ωB97M(2)//PBE0-D3(BJ) gives the gas-phase reaction Mo(NEtMe)4 → Mo(NHMe)(NEtMe)3 + C2H4 (remark: not checked against measurements) a one-step enthalpy of the transition state relative to the reactants at 298 K of 279.8 kJ/mol.

DFT-r2SCAN predicts that a Zn atom (bonded to 3 O; to 4 O without the defect; 2.13 Å from the defect) at an O vacancy holding one H (charge -1; as H on metal; the missing O was bonded to 1 In and 3 Zn; nearest metals In at 1.4 Å, Zn at 1.8 Å, Zn at 2.1 Å, Zn at 2.7 Å and Zn at 3.3 Å) in amorphous In-Zn oxide (In:Zn = 1:3) (remark: not checked against measurements; a learned potential made the glass; it may ionize in a larger cell; metals trap two of the electrons, and in HSE06 such forms are almost never as stable as charge +1; without the cell's charged background, about 0.2 eV higher per unit of positive charge; with the core hole its sign may differ) has an initial-state Zn 1s binding energy relative to the average for zinc in the defect-free film of 0.42 eV and an initial-state Zn 1s core-level shift (CLS) from the same atom's binding energy in the pristine structure of 0.81 eV.

PBE0-D3(BJ)//ωB97X-D3(BJ) predicts that the gas-phase dissociation AsOCl3 → AsCl3 + O (remark: not checked against measurements) has a dissociation energy at 0 K of 2.88 eV.

ωB97X-D3(BJ) predicts that gaseous VO2(OH) (name: hydroxodioxovanadium) has a V Hirshfeld charge of 0.81 e, a Hirshfeld charge of each terminal oxygen attached directly to the central vanadium of -0.33 e and a hydroxo ligand Hirshfeld charge q(OH) of -0.15 e.

RPBE//r²SCAN+rVV10 predicts that the reaction C3H9Si* + H2 → C3H10Si + H* at a full inhibitor layer of (dimethylamino)trimethylsilane (bound by SiMe3(NMe2) → SiC3H9* + C2H6N*; 1.3 per nm²) on clean TiSi2(001) with the C54 structure (A = 1.57 nm² per cell) (remark: r2SCAN+rVV10 missed its lab check on layers' densities and losses; a higher saddle may lie on the way; the slab has a lower form) has an ETS relative to the separated reactants of 0.63 eV.

DFT-HSE06 gives wurtzite AlN with 16.7% Ga on the cation sublattice (zero stress, one Al40Ga8N48 special quasirandom structure (SQS)) (remark: the same calculation in r2SCAN+rVV10 missed its lab check) a basal-plane high-frequency permittivity ε∞,11, 3 ∥ c of 4.28 and an ε∞ parallel to c of 4.44.

rev-vdW-DF2 on r²SCAN+rVV10 geometries predicts that the reaction Si-H + HF → Si-F + H2 of one molecule with one Si-H bond in hydrogenated amorphous silicon carbide (SiC:H) with 42% H (modelled as Si40C44H60) (at one 1.5 Å bond picked for a low product, with the attacked Si bonded to 1 H and 3 C, and the leaving H to 1 Si) (remark: barely checked against measurements; the glass is a bond-switching model; probably about 0.2 eV too low, to judge by coupled cluster on molecules) has an E(TS) − E(free molecule) − E(empty glass) of 1.00 eV and an activation energy relative to the molecule's lowest-energy state next to the bond of 1.38 eV.

transition-state theory on r²SCAN+rVV10 predicts that the reaction [C4H11O3P]* + Ru(tmm)(CO)3 → [C4H11O3P]Ru(tmm)(CO)2* + CO (Ru(tmm)(CO)3 = tricarbonyl(trimethylenemethane)ruthenium) at a full inhibitor layer of butylphosphonic acid (bound by BuPO3H2 + OH* → PC4H10O3* + H2O; 4.5 per nm²), less one molecule per cell, on hydroxylated m-ZrO2(-111) surface (4.5 bridging OH/nm²) (cell footprint 1.33 nm², gas pressure set to 10 Pa) (remark: not checked against measurements; the reference layer relaxed to a lower form; with estimated vibrations) has an Ea,des of the gaseous product at 250 °C (Arrhenius) of 0.25 eV, a lg(A/s⁻¹), desorption of the gaseous product, T = 250 °C of 12.1 and a 250 °C desorption rate constant of the gaseous product, as log10(k/s⁻¹) of 9.7.

rev-vdW-DF2 predicts that CH3NHCH2CH2N(CH3)CH3 adsorbed on Si-terminated CoSi2(111) has a zero-point energy change on adsorption (ΔZPE) of 0.11 eV, a total net Bader charge summed over the adsorbate atoms of -0.04 e, a ΔΦ upon adsorption (1 adsorbate per 1.12 nm²) of -1.96 eV and a top harmonic vibrational frequency of the adsorbed species of 3236 cm⁻¹.

DFT-HSE06 predicts that a defect pair of an As dopant on a Si site and a P dopant on a Si site (As(Si)–P(Si)) in α-quartz SiO2 (charge +1, spin 1/2, about C1 symmetry, nucleus: O with 1 P at 1.53 Å and 1 Si at 1.66 Å, 4.32 Å from the atom with the most spin) (remark: this charge is never the stable one) has a Fermi contact hyperfine coupling a_iso of ¹⁷O of -8.54 MHz, a ¹⁷O anisotropic hfi parameter (A∥ − a)/2 of -3.38 MHz, a ¹⁷O quadrupolar coupling constant CQ of -7.16 MHz, an EFG asymmetry (Vxx − Vyy)/Vzz of 0.29, a spin-up minus spin-down electron count in the atom's Voronoi cell of 0.018 electrons and a s-projected spin magnetization within the atom's PAW sphere of 0.001 electrons.

HSE06-D3(BJ)//r²SCAN+rVV10 gives the reaction La* + 3 Cl* + 2 PMe3(g) → La vacancy + LaCl3(PMe3)2(g) at a top La atom (originally bonded to 8 Cl) on LaCl3 (10-10) (surface area of 1.96 nm² per cell) (remark: not checked against measurements) a ΔE_rxn per atom removed (overall reaction) of 2.73 eV.

RPBE on rescaled r²SCAN geometries gives the Ti-N pair (Ti on Al's site and interstitial N) in Al in Fm-3m (supercell of 108 sites, pair distance 3.51 Å, 2 shared host neighbours, N with 4 neighbouring Al) (remark: not checked against measurements; takes r2SCAN's k-mesh correction, which is too large for this functional; the interaction reaches far, so further shells and periodic images may matter) a pair binding energy (positive when binding is favorable) of -0.151 eV.

rev-vdW-DF2 predicts that atomic H adsorbed on Ir(111) precovered with 7.8 CO per nm² (1.03 nm² cell) (remark: this method missed its lab check on clean surfaces) has an E_f [reference species: H2(g)] of -0.38 eV and a change in adsorption energy relative to the clean surface (positive = weaker binding) of 0.12 eV.

PBE0-D3(BJ)/SMD//B3LYP-D4 with 12 explicit outer waters predicts that the aqueous equilibrium [Pd(H2O)4]²⁺ + C3H3N2⁻ ⇌ [Pd(C3H4N2)(OH)(H2O)2]⁺ + H2O (ligand, in any protonation state: imidazole) (remark: the same calculation in ωB97M-V/SMD missed its lab check; the method's mean absolute error on like measurements is 2.2 log units; a structure keeps a stray imaginary mode) has a log10 of the stability constant at 25 °C of 22.5.

DFT-PBEsol gives the clean GaN(10-10) surface with an adsorbed W_5 cluster (unreacted with the surface) (remark: the same calculation in r2SCAN+rVV10 missed its lab check; a larger cell may hold a lower, longer shape; rests on an intact structure that is metastable against reacting with the surface) an energy of the heaped or upright form less the flat-lying form of 0.69 eV.

RPBE//r²SCAN+rVV10 gives the reaction In* + 3 F* + 3 HCl(g) → In vacancy + InCl3(g) + 3 HF(g) at a top In atom (originally bonded to 3 O and 3 F) on fluorinated bixbyite In2O3(111), with 3.4 F per nm² (1.78 nm² cell) (remark: r2SCAN+rVV10 missed its lab check on which materials etch) a ΔE_rxn per atom removed (overall reaction) of 2.20 eV.

HSE06 ΔSCF on r²SCAN+rVV10 geometries gives a Hf atom (in C9H24HfN3; bonded to 3 N, and to 3 O of the surface) of the adsorbed product of the step O-H* + Hf(NEtMe)4 → O-Hf(NEtMe)3* + HNEtMe on OH-terminated m-HfO2(001) (7.6 bridging OH nm⁻²) (at a coverage of 0.95/nm²) (remark: not checked against measurements; the product may have lower forms; less sure for a transition metal in a compound) a Hf 4f7/2 core-level shift (CLS) referenced to Hf coordinated by 4 N in the free Hf(NEtMe)4 molecule of 0.52 eV.

ωB97M(2)//PBE0-D3(BJ) predicts that the gas-phase reaction [TiBr4]2 → 2 TiBr4 (remark: not checked against measurements; the dimer is a loose pair) has a heat of dissociation at 298 K of 13.1 kJ/mol.

HSEsol gives a defect pair of a F dopant on an O site and a Li dopant on a Zn site (F(O)–Li(Zn)) in InGaZnO4 in P2/m (cation-ordered structure, lowest-energy configuration for each charge state) (remark: not checked against measurements) a lowest principal elastic dipole moment at charge 0 (positive sign: defect expands the lattice) of -3.6 eV, a median of the three elastic dipole tensor eigenvalues for the defect with charge 0 (positive when the crystal tends to expand) of -0.5 eV and a largest principal value of the elastic dipole tensor in charge state 0 (positive for lattice expansion) of -0.3 eV.

rev-vdW-DF2//r²SCAN+rVV10 predicts that the removal of one surface atom as SiCl3(g) on Si0.5Ge0.5(100)-(2×1), one H per dimer atom, with 4.9 HCl nm⁻² adsorbed (surface area of 1.23 nm² per cell) (remark: not checked against measurements; a rebuilt layer, which a real surface needn't reach; an upper bound; one random arrangement of the alloy) has a ΔE_removal at the most favorable site found, with any ligands drawn from the surface of 2.83 eV.

r²SCAN-D4//PBE0-D3(BJ) predicts that the gas-phase reaction GeMe3(OH) → GeMe2(OH) + Me has a ΔH_diss(298 K) of the bond of 306.9 kJ/mol.

DFT-r2SCAN gives a Zn atom (bonded to 5 O; to 4 O without the defect; 2.53 Å from the defect) at interstitial H (charge -1; as a hydroxyl; nearest metals Zn at 2.5 Å, Zn at 2.5 Å, Zn at 2.6 Å, Zn at 2.6 Å and In at 2.7 Å) in amorphous In-Zn oxide (In:Zn = 1:2) (remark: not checked against measurements; a learned potential made the glass; it may ionize in a larger cell; metals trap two of the electrons, and in HSE06 such forms are almost never as stable as charge +1; without the cell's charged background, about 0.2 eV higher per unit of positive charge; with the core hole its sign may differ) an initial-state Zn 1s binding energy relative to the average for zinc in the defect-free film of -0.20 eV and an initial-state Zn 1s core-level shift (CLS) from the same atom's binding energy in the pristine structure of -0.61 eV.

ωB97M-V//ωB97X-D3(BJ) gives the gas-phase dissociative ionization e⁻ + YMeCl2 → YCl2 + CH3⁺ + 2 e⁻ (remark: not checked against measurements) a thermochemical onset at 0 K of 12.70 eV.

ωB97M-V//r²SCAN+rVV10 gives the reaction O-H* + AlMe3 → O-AlMe2* + CH4 (AlMe3 = trimethylaluminium) on a-Al2O3 with a surface OH coverage of 7.2 per nm² (A = 1.11 nm² per cell) (remark: r2SCAN+rVV10 missed its lab check on barriers; a lower path may exist; one patch of a glass that a learned potential made; the slab has a lower form) an ETS relative to the separated reactants of -1.33 eV.

PBEsol on HSE06 geometries gives a defect pair of a substitutional C atom and a substitutional Sb atom (C(Si)–Sb(Si)) in Si (charge 0, spin 1/2, about C3v symmetry, nucleus: Si with 4 Si at 2.36 Å, 8.08 Å from the atom with the most spin, mean of 3 alike) a spin-up minus spin-down electron count in the atom's Voronoi cell of 0.014 electrons.

transition-state theory on RPBE with r²SCAN+rVV10's prefactor predicts that a single Mo adatom at a close-packed step on Mo(110) with Ru in every other edge site (remark: the same calculation in r2SCAN+rVV10 missed its lab check on barriers; the added element's arrangement is assumed) has a Γ_hop per path for step descent at 25 °C of 2.9e-06 s⁻¹, a Γ_hop per path for step descent at 100 °C of 0.012 s⁻¹, a Γ_hop per path for step descent at 250 °C of 150 s⁻¹ and a Γ_hop per path for step descent at 400 °C of 27000 s⁻¹.

DFT-PBEsol predicts that the fcc Cu(111)/CsCl-type RuAl(110) interface (listed bottom to top, 18:8 surface-cell match, strain ≤ 1.3%, close-packed rows parallel) (remark: the same calculation in r2SCAN missed its lab check; an idealized interface) has a work of adhesion between lower Cu and upper RuAl of 3.33 J/m2.

B2GP-PLYP-D3(BJ)//ωB97X-D3(BJ) gives the gas-phase dissociative electron attachment e⁻ + MoCl4(OiPr) → MoCl4 + OiPr⁻ (remark: not checked against measurements) a thermochemical onset at 0 K of 0.95 eV.

optB88-vdW//r²SCAN+rVV10 predicts that the reaction Ru(dmbd)(CO)3 → Ru(dmbd)(CO)2* + CO* (Ru(dmbd)(CO)3 = tricarbonyl(2,3-dimethylbutadiene)ruthenium) at a full inhibitor layer of aniline (bound by aniline → C6H6N* + ½ H2; 1.9 per nm²), less one molecule per cell, on clean Ru(0001) (A = 1.57 nm² per cell) (remark: not checked against measurements) has a reaction energy to the adsorbed products, relative to the separated reactants of -4.04 eV.

DFT-r2SCAN gives AlN in P6_3mc (B4 structure, tensile axis ∥ [10-10], uniaxial stress state) (remark: this method missed its lab check; the crystal gives way abruptly) an ideal tensile strength (ITS, first local maximum in true stress) of 43.2 GPa.

CCSD(T)//ωB97X-D3(BJ) predicts that SiHF2I → SiHFI + F (gas phase) (remark: not checked against measurements) has a dissociation energy at 0 K of 6.71 eV.

rev-vdW-DF2 gives one Mo atom on free-standing monolayer 1H-TaS2 with one Ta vacancy (where it lands) (remark: the same calculation in r2SCAN+rVV10 missed its lab check) an atom–sheet distance, measured from the sheet's mid-plane of 0.00 Å.